formula  symmetry  theory  remark  net magnetic moment [μB/atom]
CsK2  Fd-3m  GGA-PBEsol  -  0.00
Sc2ZrMoN4  P2/c  r²SCAN  -  0.00
Li3Ga4Se8  P-4  r2SCAN+rVV10  the magnetic order is undecided  0.06
NaSH  P4/nmm  r2SCAN+rVV10  -  0.00
Bi7Ni4PO24  Pmm2  r2SCAN+U  -  0.00
Zr3Pd4Ge2Si2  Immm  r²SCAN  -  0.00
Co4PtGe  Amm2  r²SCAN  -  1.19
ordered LiGa0.8Al2.2O2N2  Pmc21  HSEsol  -  0.00
Mg5Zn2AlSbTe7  Pmm2  r2SCAN+rVV10  -  0.00
AgPt5F28  P-1  r²SCAN  the magnetic order is undecided  0.21
Sr2Bi2O5  P-3  r2SCAN+rVV10  -  0.00
Li2MgSe2  P42/nmc  r2SCAN+rVV10  -  0.00
LaNb3W3MoS14  P-6  r2SCAN+rVV10  -  0.00
K2YTe3  P2/m  r²SCAN  -  0.00
RbTiO3  P-1  r²SCAN  -  0.00
Ba2PdGaSiP  Pmm2  r2SCAN+rVV10  -  0.00
Zr9Ti3C11  Cm  r²SCAN  -  0.00
φ-AgIn2  I4/mcm  r²SCAN  -  0.00
AuGeTeO6  C2  r²SCAN  -  0.00
BeSc2Te4  Pnma  r2SCAN+rVV10  -  0.00
CuV4S8  F-43m  r²SCAN  -  0.40
Nd7B8C8TeSeS3  Aea2  r2SCAN+rVV10  4f moments left out  0.00
Ti3NbC4  I4/mmm  r²SCAN  -  0.00
Rh  Cm  GGA-PBEsol  -  0.00